crystal; system; theory; valence band maximum below the vacuum level [eV]
MoTe2; sheet; revPBE+SOC; 4.64